DFT results

We ran DFT-r2SCAN on the Cl-O complex (off-center substitutional Cl at the Ru site, interstitial O) in Ru (elemental ruthenium) (space group P6_3/mmc, #194) (96-site cell, d(Cl–O) = 4.22 Å, 1 host neighbor in common, CN(Cl–Ru) = 4, CN(O–Ru) = 4) and found that its minimum O-Ru distance is 1.89 Å.